HfRu3B (space group Pm-3m), (100) surface by DFT (r2SCAN) -> adsorption energy of CO by r2SCAN -2.726 eV
N1 Zr3(0001) surface (space group P6_3/mmc, hexagonal), slab: large by DFT (r2SCAN) -> adsorption energy of CO by r2SCAN -3.668 eV